Computed values

According to PBE0-D3(BJ), the gas-phase reaction Pd(MeCp)(allyl) → Pd(allyl) + MeCp has a minimum Pd-C distance to the leaving ligand in the reactant of 2.262 angstrom, a longest Pd-C(leaving ligand) distance in the reactant geometry of 2.407 angstrom, an overall Wiberg-Mayer bond order between the leaving ligand and the rest of the complex of 0.74, a sum of Bader atomic charges over the leaving ligand in the reactant of -0.28 e and an unrelaxed electronic dissociation energy of 338 kJ/mol.